r²SCAN+rVV10 run on K4SnTe2Se2 (space group Pnma) finished: electron effective mass mn* (density of states) = 0.46 m0, electron effective density of states (Nc) at 300 K = 7.9e+18 per cm³, energy difference between the first and second conduction bands = 0.11 eV, hole effective mass mh* = 1.5 m0, density-of-states mass md* for holes = 1.4 m0, Nv at 300 K = 4.2e+19 per cm³
r²SCAN+rVV10 run on C10H18CaCl2F2N2O4 (space group P2_1) finished: occupation n_1s per H atom = 0.6, centre of gravity of the occupied H 1s states with respect to the top of the valence band = -5.02 eV, occupation n_3p per Cl atom = 5.7, centre of gravity of the occupied Cl 3p states with respect to the top of the valence band = -0.72 eV, occupation n_2p per F atom = 5.2, centre of gravity of the occupied F 2p states with respect to the top of the valence band = -6.39 eV